r2SCAN meta-GGA gives an additional H atom in a-Ru80P20 (in one cell, at the most stable site, with nearby atoms Ru 1.74, Ru 1.83, Ru 2.11 Å away) (remark: a learned potential made the glass) a Bader charge of H of -0.15 e, a rough partial volume of H of 1.7 Å³ and a largest displacement of a host atom (one of P) of 0.16 Å.
r2SCAN meta-GGA predicts that H trapped at a vacancy of Ti in TiTaN2 (I41/amd) (H next to 1 N, host N displaced off the lattice sites) (remark: the real crystal is probably full of vacancies, unlike this ideal one) has a Bader charge of H of 0.42 e and a Bader volume of H of 2.2 Å³.
r2SCAN meta-GGA predicts that an O vacancy holding one H in amorphous In-Ge oxide (In:Ge = 5:1) (charge 0, with H bonded to In at 1.93 Å, In at 2.35 Å, In at 2.38 Å, and 2.81 Å from the nearest O) (remark: a learned potential made the glass) has a Bader charge of H of -0.50 e.
r2SCAN meta-GGA gives brittle cleavage on a (001) plane containing an interstitial hydrogen layer in MoSi2 (#139) (C11b structure, 2.44 H per nm² or 1 per 4 primitive cells of the plane, neutral cell, cut between atomic planes 1.33 Å apart, with Si outermost on both sides, with H in the crystal before cleaving) a Bader charge of H of -0.63 e, a shortest H-Si distance of 1.787 Å and an expansion normal to the sheet of 0.01 Å.
r2SCAN meta-GGA predicts that an additional H atom in a-W64B20N16 (in one cell, at the highest saddle of the easiest endless path, with nearby atoms W 1.86, B 1.93, W 1.94, W 2.22, W 2.35 Å away) (remark: a learned potential made the glass) has a Bader charge of H of -0.39 e, a rough partial volume of H of 2.8 Å³ and a largest displacement of a host atom (one of B) of 0.61 Å.